DFT-PBEsol predicts that Al₄In₄N₂As₃P₃ (Cm, monoclinic) has an enthalpy of mixing ΔH_mix from the Amm2 end members In₂Al₂NAs₃ and In₂Al₂NP₃ of 6.057 meV/atom.